crystal, space group, case, method, remark, result
Na2TlPS4, I-42m, -, PET-OMat-S (machine-learned potential), doubtful: the cell is unstable against strain in DFT, single-crystal elastic constant C44 9.33 GPa; Poisson's ratio (Hill) 0.390; longitudinal sound speed in the polycrystalline material 3.122 km s⁻¹; transverse wave speed cT in a polycrystalline solid 1.326 km s⁻¹; Debye temperature from elastic constants 151.0 K
Au8Ag3, C2/m, "(100) surface, 13.2 Å film", GGA-PBEsol, -, work function Φ 4.97 eV
cubic MgBeHg6S8, F-43m, -, HSE12, doubtful: it includes the strain energy of another functional's geometry, excess enthalpy over a mechanical mixture of P-43m BeHg3S4 and P-43m MgHg3S4 16.92 meV/atom
ScZr3Cu4, P4/mmm, "(110) surface, 11.3 Å film", r²SCAN-L, doubtful: it includes the strain energy of another functional's geometry, γ_surf 1.52 J/m^2
tetragonal CaNiAgGe, P4/nmm, "(100) facet, 9.8 Å film", HSE, doubtful: it includes the strain energy of another functional's geometry, γ_surf 0.73 J/m^2
tetragonal K3NiO2, P4_2/mnm, "(100) facet, 9.0 Å film", PET-OMat-S (machine-learned potential), -, γ_surf 0.47 J/m^2
tetragonal Y2GeMoO8, I-4, "In_Ge defect, 1 in 4", mBEEF, doubtful: it includes the strain energy of another functional's geometry, substitution energy E_sub 3.37 eV
monoclinic Ba2Au6AgZn, C2/m, "(010) facet, 6.9 Å film", GGA-PBEsol, doubtful, "near-Fermi-level density of states (DOS, window half-width ≈ 0.2 eV) 0.316 states/eV per atom"
ZrW2O8, Pmn21, "Cl substituting for O (site 4 of 6), 1 in 32", r²SCAN, -, substitution energy E_sub 1.88 eV
orthorhombic Ca2ZnO3, Cmc2_1, -, GGA-PBEsol, -, electron band mass 0.41 m_e
RuTlF6, R-3m, -, SevenNet-0 (machine-learned potential), -, B0 18 GPa
monoclinic Mo2V2S3Se5, Pm, -, r²SCAN+rVV10, -, cell length a 5.658 Å; cell length b 3.261 Å; c 12.55 Å
tetragonal LaSc2Ni, P4/mmm, "(110) facet, 11.4 Å film", SevenNet-l3i5 (machine-learned potential), -, γ_surf 0.57 J/m^2
cubic ordered Cs0.75K0.25Au, Im-3m, -, GGA-PBEsol, -, cell volume per atom 34.7 Å³/atom
orthorhombic LuInO3, Pnma, "(100) facet, 11.4 Å film", HISS+SOC, -, CBM depth below vacuum 3.35 eV
ilmenite-type magnesium metasilicate, -, "Ru_Si defect, 1 in 14", GGA-PBEsol, -, substitution energy E_sub 6.57 eV
monoclinic AlGaS2Se, Cc, -, r²SCAN, -, Debye temperature from elastic constants 298.9 K
tetragonal VCr2Mn3, P4/mmm, "W_Cr defect, 1 in 8", HSE, -, substitution energy E_sub -0.95 eV
Sr2Nb2O7, C2/m, "neutral Nb vacancy, 33-atom cell", r²SCAN, -, total spin magnetic moment of the cell 3 Bohr magnetons; maximum local spin moment 0.801 Bohr magnetons
Ti3InAl2, P4/mmm, "(110) surface, 6.1 Å film", HSE, -, "near-Fermi-level density of states (DOS, window half-width ≈ 0.2 eV) 0.764 states/eV per atom"
Mg3IrO6, R-3, "Os substituting for Ir (site 2 of 2), 1 in 4", HSE, not the ground state; doubtful, calculated maximum gap around the Fermi energy 1.202 eV; calculated E_LUMO − E_HOMO 0.358 eV; total spin magnetic moment of the cell 5 Bohr magnetons; maximum local spin moment 1.738 Bohr magnetons
Ca4Sb2N, I4/mmm, "(100) surface, 9.5 Å film", r²SCAN+SOC, -, work function Φ 4.00 eV
VCoNi2Si5, Imm2, "(100) surface, 3.8 Å film", r²SCAN, -, VBM depth below vacuum 4.58 eV
MgPd6Ga8, R-3, -, HSE, -, calculated bandgap 0.00 eV